the gas-phase dissociation ZnFBr → ZnBr + F; B2GP-PLYP-D3(BJ)//ωB97X-D3(BJ) (remark: not checked against measurements); bond dissociation energy at 0 K 5.08 eV
In adatom on free-standing O-doped 1H-MoTe2 monolayer (one upper-face Te replaced by O), at its adsorption site for approach from above, sheet supercell of 63 atoms; HSE06+rVV10 on r2SCAN+rVV10 geometries; highest filled level relative to the vacuum (on the atom's side) -4.63 eV; lowest empty level relative to the vacuum (on the atom's side) -3.71 eV
gaseous CoF2, name: cobalt difluoride; CCSD(T)//ωB97X-D3(BJ) (remark: not checked against measurements; spin-contaminated); vertical electron affinity 1.89 eV; adiabatic electron affinity 1.89 eV; anion vertical detachment energy 2.03 eV
monoclinic gallium oxide, vacancy–Mg defect pair (Va_O–Mg_Ga), charge 0, spin 1/2, on the O site with 3 Ga at a mean 1.91 Å and the Ga site with 6 O at a mean 2.00 Å, about C1 symmetry, nucleus: Ga with 5 O at 1.91 to 1.98 Å, 3.52 Å from the atom with the most spin; PBEsol on HSE06 geometries (remark: this charge is never the stable one); quadrupole coupling eQVzz/h of ⁶⁹Ga 29.3 MHz; net spin on the atom (in its Voronoi cell) 0.062 electrons
one Pb atom on free-standing graphene with a divacancy; HSE06+rVV10 on r2SCAN+rVV10 geometries (remark: not checked against measurements; the highest hop lies on one face, not in the crossing; leaving the opening costs more); barrier to pass through the sheet from its deepest site 1.20 eV
tetragonal P42/nmc HfO2 with Be substituting 3.12% of the cation sites and charge-compensating vacancies on 1.56% of the O sites, fully relaxed Hf31BeO63 supercell, one special quasi-random structure; HSE06 on r2SCAN+rVV10 geometries (remark: not checked against measurements; the tetragonal cell is distorted, and is tetragonal only on average); calculated band gap (counting any defect levels) 6.1 eV
a-SiO2 with OH:Si = 1:6 (Si36O75H6 cell), reaction Si-O + HF → Si-F + H-O of one molecule with one Si-O bond, for the bond with the lowest-lying transition state identified; rev-vdW-DF2 on r2SCAN+rVV10 geometries (remark: barely checked against measurements; the glass is a bond-switching model; probably about 0.2 eV too low, to judge by coupled cluster on molecules; the attacked bond doesn't fully break); activation barrier (from the molecule's lowest state beside the bond) 0.89 eV
clean Si(100)-p(2×2) surface with asymmetric dimers, C atom (in C8H24N4Ta; bonded to 3 H and N; one of 8 alike) of reacted Ta(NMe2)5 (split into C6H18N3Ta (on Si) and 2 × C2H6N (on Si)), 0.85 nm⁻² coverage; HSE06 ΔSCF on r2SCAN+rVV10 geometries (remark: not checked against measurements; other products may be lower); core-level C 1s binding-energy shift (relative to C bonded to 3 H and N in gaseous Ta(NMe2)5) 0.70 eV
the gas-phase ligand exchange RuCl2(CO)3 + Si2H6 → RuHCl(CO)3 + SiH3SiH2Cl; transition-state theory with Eckart tunneling on ωB97M-V//ωB97X-D3(BJ) (remark: not checked against measurements; overstated, as the saddle lies below the reactants); log10 of the reaction probability per collision (100 °C, high-pressure limit) 0.0; log10 of the reaction probability per collision (200 °C, high-pressure limit) -0.1; log10 of the reaction probability per collision (300 °C, high-pressure limit) -0.7; log10 of the reaction probability per collision (400 °C, high-pressure limit) -1.4
am-InGaZnO4, O atom (bonded to 2 In, 1 Ga and 1 Zn; 3.32 Å from the defect) at an O vacancy (charge 0; the missing O was bonded to 2 Ga and 1 Zn; nearest metals Ga at 1.3 Å, Zn at 1.9 Å, Ga at 2.5 Å, Ga at 3.1 Å and Zn at 3.4 Å); r²SCAN (remark: such values missed their lab check; a learned potential made the glass); quadrupole coupling C_Q of ¹⁷O 2.46 MHz; field-gradient asymmetry η 0.67
single Cu atom on free-standing ML 1H-MoSe2 with a pair of nearest-neighbour vacant Se columns, adsorption geometry, 77-atom sheet under periodic boundary conditions; HSE06+rVV10 on r2SCAN+rVV10 geometries; highest filled level relative to the vacuum (on the atom's side) -5.40 eV; lowest empty level relative to the vacuum (on the atom's side) -4.54 eV
lanthanum-doped wurtzite Al0.75Sc0.25N (8.33% of cation sites), (0001) film, +2% epitaxial strain, one Al32Sc12La4N48 SQS supercell; GGA-PBEsol (remark: not checked against measurements); static permittivity perpendicular to c (at fixed strain) 11.72; static permittivity along c (at fixed strain) 17.41